LDA on r2SCAN+rVV10 geometries predicts that a ferroelectric Pca2_1 ZrO2(001) film sandwiched between Ti-terminated TiN(111) electrodes under short-circuit conditions (8 cation planes thick, rock-salt TiN strained to fit the film, abrupt single-domain model, polarization counted from cubic fluorite, with 1 O added for each outermost cation at its top interface, polarized away from the top interface) (remark: not checked against measurements; includes any change in the interface's reconstruction) has an energy of the oxidized interface relative to the stoichiometric one (uncorrected, referenced to O2 at 0 K) of -5.32 eV per O added.